DFT results

formula; symmetry; method; interband imaginary permittivity ε″ at 0.5 eV; interband imaginary permittivity ε″ at 0.75 eV; interband imaginary permittivity ε″ at 1 eV; interband imaginary permittivity ε″ at 1.25 eV; interband imaginary permittivity ε″ at 1.5 eV; interband imaginary permittivity ε″ at 2 eV
Nb6NiAs2; P-62m; r2SCAN; 101; 68; 39; 38; 34; 26
Ru6Zr5Sc; Cmmm; r2SCAN; 17; 23; 21; 23; 26; 23